alpha-quartz O2Si in P3_221, defect pair of a Ge substitutional on Si and a Ge substitutional on Si, charge -1, spin 1/2, about C1 symmetry, nucleus: O with 1 Si at 1.60 Å and 1 Ge at 1.75 Å, 3.31 Å from the atom with the most spin / PBEsol on HSE06 geometries (remark: this charge is never the stable one) / isotropic hyperfine interaction with the oxygen-17 nucleus -48.9 MHz / oxygen-17 anisotropic hyperfine constant b, defined by A∥ = a + 2b -2.01 MHz / ¹⁷O NQCC -6.39 MHz / site spin magnetisation (Voronoi-cell integration) 0.035 electrons
monoclinic HfO2 in P21/c, interstitial B, charge +2, spin 1/2, about C1 symmetry, nucleus: O with 4 Hf at 2.11 to 2.26 Å, 3.01 Å from the atom with the most spin / DD-PBE0 on HSE06 geometries (remark: this charge is never the stable one) / isotropic hyperfine interaction with the oxygen-17 nucleus -15.7 MHz / oxygen-17 anisotropic hyperfine constant b, defined by A∥ = a + 2b -6.71 MHz / ¹⁷O NQCC 0.49 MHz / site spin magnetisation (Voronoi-cell integration) 0.054 electrons
B1 MgO, C substitutional on O, charge +3, spin 1/2, about Cs symmetry, nucleus: O with 6 Mg at 1.90 to 2.20 Å, 3.09 Å from the atom with the most spin, mean of 2 alike / PBEsol on HSE06 geometries (remark: this charge is never the stable one) / isotropic hyperfine interaction with the oxygen-17 nucleus -2.43 MHz / oxygen-17 anisotropic hyperfine constant b, defined by A∥ = a + 2b -1.57 MHz / ¹⁷O NQCC 0.67 MHz / site spin magnetisation (Voronoi-cell integration) 0.009 electrons
beta-Ga2O3 in C2/m, Ga self-interstitial, charge +2, spin 1/2, about Cs symmetry, nucleus: O with 3 Ga at 1.84 to 1.94 Å, 4.53 Å from the atom with the most spin, mean of 2 alike / r²SCAN on HSE06 geometries (remark: this charge is never the stable one; in a test radical the isotropic part was over 25% off the all-electron value) / isotropic hyperfine interaction with the oxygen-17 nucleus -5.43 MHz / oxygen-17 anisotropic hyperfine constant b, defined by A∥ = a + 2b -0.30 MHz
sinoite (N2OSi2), vacant Si site, charge -3, spin 1/2, about C1 symmetry, nucleus: O with 2 Si at 1.61 to 1.67 Å, 2.73 Å from the atom with the most spin / PBEsol on HSE06 geometries / isotropic hyperfine interaction with the oxygen-17 nucleus -3.58 MHz / oxygen-17 anisotropic hyperfine constant b, defined by A∥ = a + 2b -1.70 MHz / ¹⁷O NQCC -4.23 MHz / site spin magnetisation (Voronoi-cell integration) 0.009 electrons
monoclinic O2Zr, Si substitutional on Zr, charge +1, spin 1/2, about C1 symmetry, nucleus: O with 3 Zr at 2.07 to 2.18 Å and 1 O at 2.38 Å, 2.38 Å from the atom with the most spin / HSE / isotropic hyperfine interaction with the oxygen-17 nucleus -33.7 MHz / oxygen-17 anisotropic hyperfine constant b, defined by A∥ = a + 2b -26.5 MHz / ¹⁷O NQCC -2.04 MHz / EFG asymmetry parameter η 0.47 / site spin magnetisation (Voronoi-cell integration) 0.157 electrons / atomic s spin population ρs (PAW sphere) 0.005 electrons
sapphire (Al2O3), As substitutional on O, charge 0, spin 1/2, about C2 symmetry, nucleus: O with 4 Al at 1.88 to 1.98 Å, 2.77 Å from the atom with the most spin, mean of 2 alike / PBEsol on HSE06 geometries / isotropic hyperfine interaction with the oxygen-17 nucleus -48.2 MHz / oxygen-17 anisotropic hyperfine constant b, defined by A∥ = a + 2b -9.55 MHz / ¹⁷O NQCC 1.88 MHz / site spin magnetisation (Voronoi-cell integration) 0.073 electrons
B4 OZn, defect pair of a Sn substitutional on Zn and a vacant Zn site, charge +1, spin 1/2, about C1 symmetry, nucleus: O with 4 Zn at 1.95 to 1.99 Å, 3.02 Å from the atom with the most spin / HSE / isotropic hyperfine interaction with the oxygen-17 nucleus -4.19 MHz / oxygen-17 anisotropic hyperfine constant b, defined by A∥ = a + 2b -5.91 MHz / ¹⁷O NQCC -0.61 MHz / EFG asymmetry parameter η 0.67 / site spin magnetisation (Voronoi-cell integration) 0.032 electrons / atomic s spin population ρs (PAW sphere) 0.001 electrons
indium gallium zinc oxide InGaZnO4 in P2/m, vanadium substitutional on Ga, Ga and Zn ordered in rows, charge +1, spin 1/2, about Cs symmetry, nucleus: O with 1 Ga at 1.87 Å, 2 Zn at 2.02 Å and 1 V at 2.12 Å, 2.12 Å from the atom with the most spin / r²SCAN on HSE06 geometries (remark: in a test radical the isotropic part was over 25% off the all-electron value) / isotropic hyperfine interaction with the oxygen-17 nucleus 0.13 MHz / oxygen-17 anisotropic hyperfine constant b, defined by A∥ = a + 2b -0.87 MHz
bixbyite In2O3 in Ia-3, S substitutional on O, charge +1, spin 1/2, about C1 symmetry, nucleus: O with 4 In at 2.23 to 2.34 Å and 1 S at 2.38 Å, 2.38 Å from the atom with the most spin / r²SCAN on HSE06 geometries (remark: this charge is never the stable one; in a test radical the isotropic part was over 25% off the all-electron value) / isotropic hyperfine interaction with the oxygen-17 nucleus -107 MHz / oxygen-17 anisotropic hyperfine constant b, defined by A∥ = a + 2b -61.1 MHz
cubic Y2O3 in Ia-3, vacancy of Y, charge -2, spin 1/2, on the Y site with 6 O at a mean 2.28 Å, about C1 symmetry, nucleus: O with 3 Y at 2.29 to 2.41 Å, with the most spin / r²SCAN on HSE06 geometries (remark: this charge is never the stable one; in a test radical the isotropic part was over 25% off the all-electron value) / isotropic hyperfine interaction with the oxygen-17 nucleus -85.3 MHz / oxygen-17 anisotropic hyperfine constant b, defined by A∥ = a + 2b -114 MHz
rutile TiO2 in P42/mnm, Fe on Ti's site, charge +1, spin 3/2, about C2v symmetry, nucleus: O with 3 Ti at 1.88 to 2.20 Å, 4.34 Å from the atom with the most spin / r²SCAN on HSE06 geometries (remark: this charge is never the stable one; the ground state is unsure; in a test radical the isotropic part was over 25% off the all-electron value) / isotropic hyperfine interaction with the oxygen-17 nucleus 0.34 MHz / oxygen-17 anisotropic hyperfine constant b, defined by A∥ = a + 2b 0.28 MHz
zircon-type HfO4Si, oxygen–silicon divacancy, charge -3, spin 1/2, about Cs symmetry, nucleus: O with 1 Si at 1.60 Å and 2 Hf at 2.11 to 2.25 Å, 5.74 Å from the atom with the most spin / PBEsol on HSE06 geometries / isotropic hyperfine interaction with the oxygen-17 nucleus -17.6 MHz / oxygen-17 anisotropic hyperfine constant b, defined by A∥ = a + 2b -1.17 MHz / ¹⁷O NQCC -2.52 MHz / site spin magnetisation (Voronoi-cell integration) 0.009 electrons
ordered Hf0.5Zr0.5O2 in Pc, La substitutional on Zr, polar orthorhombic phase, Hf and Zr in alternate (001) planes, charge +2, spin 3/2, about C1 symmetry, nucleus: O with 2 Zr at 2.16 to 2.20 Å, 1 Hf at 2.25 Å and 1 O at 2.30 Å, with the most spin / r²SCAN on HSE06 geometries (remark: a lower, rearranged state exists; the ground state is unsure; the defect's images may have set the spin's place; in a test radical the isotropic part was over 25% off the all-electron value) / isotropic hyperfine interaction with the oxygen-17 nucleus -27.8 MHz / oxygen-17 anisotropic hyperfine constant b, defined by A∥ = a + 2b -28.5 MHz
β-N4Si3 in P6_3/m, defect pair of a Ge substitutional on Si and an O substitutional on N, charge 0, spin 1/2, on the N site with 3 Si at a mean 1.73 Å, about Cs symmetry, nucleus: O with 2 Si at 1.64 Å, part of the defect, 3.21 Å from the atom with the most spin / HSE (remark: this charge is never the stable one) / isotropic hyperfine interaction with the oxygen-17 nucleus 0.33 MHz / oxygen-17 anisotropic hyperfine constant b, defined by A∥ = a + 2b -0.13 MHz / ¹⁷O NQCC -5.66 MHz / EFG asymmetry parameter η 0.21 / site spin magnetisation (Voronoi-cell integration) 0.000 electrons